Simulation summary

LiFeSeS (I2$_1$2$_1$2$_1$); r2SCAN+rVV10; net moment: 0.00 μB/atom
AuGa$_3$O$_6$ (Pmna); DFT (r2SCAN); net moment: 0.00 μB/atom
RhPtZn$_2$ (P4/mmm); DFT (r2SCAN); net moment: 0.00 μB/atom
FeRu3 (P63/mmc); DFT (r2SCAN); net moment: 0.25 μB/atom
LiTl2CuSiTe4 (Cm); r2SCAN+rVV10; net moment: 0.00 μB/atom
pyrite-type magnesium ditelluride (Pa$\bar{3}$); r2SCAN+rVV10; net moment: 0.00 μB/atom
V4Mn4C (P4/mmm); DFT (r2SCAN); net moment: 0.34 μB/atom
Y$_2$NbS$_5$ (R$\bar{3}$m); r2SCAN+rVV10 (remark: the magnetic order is undecided); net moment: 0.12 μB/atom
LaTiTaN$_4$ (P2$_1$/c); DFT (r2SCAN); net moment: 0.00 μB/atom
Mn4Co8Si3B (Pm-3m); DFT (r2SCAN); net moment: 1.19 μB/atom
NaVF$_5$ (C2/c); r2SCAN+U; net moment: 0.00 μB/atom
LaGa$_3$O$_6$ (P6$_3$/mmc); DFT (r2SCAN); net moment: 0.00 μB/atom
SrCoAs$_2$O$_7$ (P2$_1$/c); r2SCAN+U (remark: the magnetic order is undecided); net moment: 0.00 μB/atom
Sb$_2$PoTe$_2$ (R$\bar{3}$m); r2SCAN+rVV10; net moment: 0.00 μB/atom
In2SbAs (P3m1); r2SCAN+rVV10; net moment: 0.00 μB/atom
Mn$_4$IrCu$_3$ (P4mm); DFT (r2SCAN); net moment: 0.00 μB/atom
Sc5Pt2Bi (Cmcm); DFT (r2SCAN); net moment: 0.00 μB/atom
Nb$_5$N$_6$ (P6$_3$/mcm); DFT (r2SCAN); net moment: 0.00 μB/atom
Mg$_3$ScAlN$_4$ (P2/m); DFT (r2SCAN); net moment: 0.00 μB/atom
Fe$_2$(P$_2$O$_7$)Cl$_2$ (P$\bar{3}$); r2SCAN+U; net moment: 0.00 μB/atom
Ni$_3$Pd$_2$Cu$_3$ (R$\bar{3}$m); DFT (r2SCAN); net moment: 0.28 μB/atom
CsSr4YAs4 (P63/mmc); DFT (r2SCAN); net moment: 0.00 μB/atom
NaFeSe$_2$ (P3m1); DFT (r2SCAN); net moment: 0.00 μB/atom
V$_3$BC$_2$ (Pmma); DFT (r2SCAN); net moment: 0.00 μB/atom
CaMn$_3$Ge (Pm); DFT (r2SCAN); net moment: 0.00 μB/atom
Ba$_2$Mn$_5$N$_5$ (I4/m); DFT (r2SCAN); net moment: 0.00 μB/atom
ordered AlTe$_{0.5}$S$_{2.5}$ (P3m1); r2SCAN+rVV10; net moment: 0.00 μB/atom
Zr$_3$CoZn (Pmc2$_1$); DFT (r2SCAN); net moment: 0.00 μB/atom
Co$_2$B$_2$O$_3$Se$_3$ (P1); r2SCAN+rVV10 (remark: the magnetic order is undecided); net moment: 0.01 μB/atom
Zr$_5$NbC$_5$ (C2/m); DFT (r2SCAN); net moment: 0.00 μB/atom
Mg$_2$HgO$_3$ (Pmmn); r2SCAN+rVV10; net moment: 0.00 μB/atom
Cu$_2$Ga$_2$TaSe$_5$ (Pm); r2SCAN+rVV10; net moment: 0.00 μB/atom